{"formula": "cubic HfZr3Ti4Mn4Ru4", "sg": "P-43m, no. 215", "xc": "DFT (PBEsol)", "speed of sound (shear waves, polycrystal) [km/s]": 3.009, "Debye temperature (elastic) [K]": 408.5}
{"formula": "tetragonal Fe6Co2N", "sg": "I4/mmm, no. 139", "case": "(101) facet, 16.5 Å thin film", "xc": "r2SCAN meta-GGA", "magnetization M [μB per atom]": 2.3}
{"formula": "ilmenite-type CaSnO3", "case": "(10-11) facet, 4.5 Å thin film", "xc": "HSE06 hybrid DFT", "calculated minimum direct energy gap [eV]": 3.953}
{"formula": "tetragonal Zr2TiCu", "sg": "P4/mmm, no. 123", "case": "(110) facet, 10.8 Å thin film", "xc": "r²SCAN+D3(BJ)-ATM", "remark": "doubtful", "density of states within about 0.2 eV of the Fermi energy [states/eV per atom]": 1.205}